At the DFT-r2SCAN level, Ca<sub>5</sub>AgAu<sub>2</sub> in I4/mcm, No. 140 shows an imaginary part of the dielectric constant due to interband transitions at 0.5 eV of 74, an imaginary part of the dielectric constant due to interband transitions at 0.75 eV of 47, an imaginary part of the dielectric constant due to interband transitions at 1 eV of 36, an imaginary part of the dielectric constant due to interband transitions at 1.25 eV of 27, an imaginary part of the dielectric constant due to interband transitions at 1.5 eV of 18 and an imaginary part of the dielectric constant due to interband transitions at 2 eV of 8.1.